Computed values

We ran WC on GaAlPAs in Pmm2 (+2.25% biaxial strain in the (100) plane) and found that its calculated smallest direct gap is 1.149 eV.
We ran PET-MAD-S 1.6 (machine-learned potential) on PbGe3C2 in P3m1 and found that its volume is 17.9 Å³/atom.
We ran DFT-r2SCAN on Na2SiMoN4 in I-4 (+4.5% biaxial strain in the (001) plane, other dimensions held) and found that its energy relative to the unstrained cell is 28.39 meV/atom and its mean in-plane stress, positive in tension is 6.659 GPa.
When LaAlP2O6 in R-3m (at 10 GPa) is calculated with DFT-PBEsol (remark: doubtful), the hole mass (harmonic mean over directions) is 2.928 m_e.
When ZnSnO3 in R32 (on the lattice of ZnPbO3) is calculated with DFT-HSE06, the calculated band gap is 2.70 eV. Measurements on ZnSnO3 (phase not stated) find a band gap of 3.5 eV (1e+20 carriers per cm³).
We ran PET-MAD-S 1.6 (machine-learned potential) on In6P3BiSb2 in P3m1 and found that its elastic constant C44 is 20.52 GPa, its Poisson's ratio (Hill average) is 0.305, its longitudinal speed of sound in a polycrystal is 3.759 km/s, its transverse speed of sound in a polycrystal is 1.991 km/s and its elastic Debye temperature is 211.8 K.
We ran DFT-HSE06 on Hf3TiO2 in C2/m and found that its volume is 14.5 Å³/atom.
We ran MS0 on NiPd3 in Cmmm (on the lattice of PtPd3) and found that its calculated band gap is 0.00 eV.
When TiPdGe in P-62m (-1% uniaxial strain along [1-100]) is calculated with MS-B86bl, the density of states within about 0.2 eV of the Fermi level is 0.507 states/eV per atom.
When Zr3Nb3Ir2 in Pmm2 (on the lattice of Ti3Nb3Ir2) is calculated with r2SCAN+D3(BJ)-ATM+SOC, the density of states within about 0.2 eV of the Fermi level is 0.678 states/eV per atom.
We ran DFT-r2SCAN on HgCdTe2 in P-4m2 and found that its bulk modulus is 40 GPa.
We ran OFR2 on PbMgSSe in P2/m (on the lattice of PbCdSSe) and found that its calculated band gap is 0.00 eV.